When HfPt<sub>2</sub> (I4/mmm) is calculated with DFT-r2SCAN, the a-axis length is 3.439 Å, the lattice constant c is 8.709 Å, the density is 18.34 g/cm^3, the average nearest-neighbor distance ⟨d<sub>NN</sub>⟩ is 2.789 Å and the shortest interatomic distance is 2.782 Å. When CdHg<sub>4</sub>S<sub>4</sub>Te (I-4m2) is calculated with DFT-HSE06, the computed band gap is 0.2 eV.